First-principles data

1. bare TiN(100), reaction MoO2Cl2 → MoO2Cl2* (between the inhibitors) at a full inhibitor layer of isopropanol (bound by iPrOH → C3H7O* + ½ H2; 5.0 per nm²), less one molecule per cell,, 1.78 nm² cell, gas at 10 Pa: transition-state theory on optB88-vdW//r2SCAN+rVV10 (remark: not checked against measurements; a lower path may exist; from a constrained structure, not a true saddle; the top may be a constrained point on the way into the layer; with estimated vibrations) Arrhenius activation energy Ea with the adsorbed state as initial state, T = 400 °C 0.73 eV, log10 of the surface reaction rate constant relative to the adsorbed state, k in s⁻¹, T = 400 °C 9.4, log10 of the reverse rate constant in s⁻¹ at 400 °C -5.5, log10 of the probability of reaction per gas-surface collision at 400 °C 0.0
2. a-HfO₂ (F coverage: 6.7 nm⁻²), reaction [C4H9S]* + Ru(tmm)(CO)3 → [C4H9S]Ru(tmm)(CO)2* + CO (Ru(tmm)(CO)3 = tricarbonyl(trimethylenemethane)ruthenium) at a full inhibitor layer of butanethiol (bound by BuSH + F* → C4H9S* + HF; 4.2 per nm²), 1.19 nm² surface unit cell: optB88-vdW//r2SCAN+rVV10 (remark: not checked against measurements; an unconfirmed saddle; one patch of a glass that a learned potential made; the slab has a lower form) ETS relative to the separated reactants 1.35 eV, surface reaction barrier starting from the adsorbed state 2.23 eV
3. bare Ru(0001), reaction Ru(tmm)(CO)3 → C7H5O3Ru* + H* (by C-H scission; Ru(tmm)(CO)3 = tricarbonyl(trimethylenemethane)ruthenium) at a full inhibitor layer of (tert-butyl)(dimethylamino)dimethylsilane (bound by SiMe2(tBu)(NMe2) → SiC8H20N* + ½ H2; 1.9 per nm²), 1.57 nm² cell, gas at 10 Pa: transition-state theory on r2SCAN+rVV10 (remark: not checked against measurements; an unconfirmed saddle; the inhibitors move aside, over an unknown barrier; with estimated vibrations) Arrhenius activation energy Ea with the adsorbed state as initial state, T = 250 °C 1.24 eV, log10 of the attempt frequency for reaction from the adsorbed state in s⁻¹ at 250 °C 12.5, log10 of the surface reaction rate constant relative to the adsorbed state, k in s⁻¹, T = 250 °C 0.5, log10 of the reverse rate constant in s⁻¹ at 250 °C 2.8, log10 of the probability of reaction per gas-surface collision at 250 °C -12.1
4. amorphous SiO2 with 4.1 OH per nm², bis(ethylcyclopentadienyl)ruthenium adsorbed on a full inhibitor layer of phenylphosphonic acid (bound by PhPO3H2 + OH* → PC6H6O3* + H2O; 3.4 per nm²), 1.45 nm² cell, gas at 10 Pa: transition-state theory on HSE06-D3(BJ)//r2SCAN+rVV10 (remark: not checked against measurements; one patch of a glass that a learned potential made; the slab has a lower form; with estimated vibrations) log10 of the equilibrium site occupancy (fraction of sites) by the intact molecule at 250 °C, neglecting reactions -7.9
5. W(110), with half a layer of O in threefold hollows (2×1), reaction MoCl5 → MoCl4* + Cl* at a full inhibitor layer of butanethiol (bound by BuSH → C4H9S* + ½ H2; 5.3 per nm²), less one molecule per cell,, 1.70 nm² cell, gas at 10 Pa: transition-state theory on optB88-vdW//r2SCAN+rVV10 (remark: not checked against measurements; a product has no bond to the surface, and might desorb; an unconfirmed saddle; each molecule is taken to wait as the bound ion; the adsorbed precursor is ionized, so this holds only at about one per cell; the product can fall back, so it assumes a further step that takes 1 s; the reference layer relaxed to a lower form; with estimated vibrations) log₁₀ of the net reaction rate per surface site (s⁻¹) at 250 °C, side reactions ignored -2.5, log₁₀ of the net reaction rate per surface site (s⁻¹) at 400 °C, side reactions ignored -3.3, log₁₀ of the net reaction rate per surface site (s⁻¹) at 550 °C, side reactions ignored -5.2